Simulation summary

Within r2SCAN+U, Mg3MnO4 (Pm-3m) is found to have a bulk modulus of 161 GPa.
Al<sub>9</sub>Ni<sub>2</sub>Ta<sub>2</sub>Hf<sub>6</sub> (P-6m2, hexagonal) was studied in r2SCAN meta-GGA, where its computed band gap equals 0.00 eV.
LiFeI4 (I-4) was studied in r2SCAN+rVV10, where its density equals 4.23 g/cm³ and its cohesive energy equals 2.71 eV/atom.
AgBaAs (P6<sub>3</sub>/mmc, hexagonal) was studied in DFT (PBE), where its formation energy equals -0.81 eV per atom.
Ni<sub>3</sub>Co<sub>3</sub>Hf<sub>2</sub>Si<sub>4</sub> (P6/mmm, hexagonal) was studied in r2SCAN meta-GGA, where its formation energy equals -0.61 eV per atom.
Within DFT (PBE), Bi<sub>6</sub>Ag<sub>2</sub>Te<sub>5</sub>S<sub>5</sub> (Pm, monoclinic) is found to have a volume of 31.9 Å³ per atom.
Au<sub>2</sub>NpSi<sub>2</sub> (I4/mmm, tetragonal) was studied in r2SCAN meta-GGA, where its density equals 12.12 g/cm³, its energy above competing phases equals -71 meV/atom, its cohesive energy equals 4.63 eV/atom and its states at Fermi level equals 0.26 per eV per atom.
When Cr3Si (A15, Pm-3n) is measured, the band gap is 0 eV (metallic, no gap). Cr3Si (Pm-3n) (no spin) was studied in r2SCAN meta-GGA, where its computed band gap equals 0.00 eV.